DFT results

Q: What does r²SCAN with independent particles and HSE06's gap give for CsSbO₂ in C2/c, #15?
A: The absorption coefficient at 350 nm is 1.76 per μm.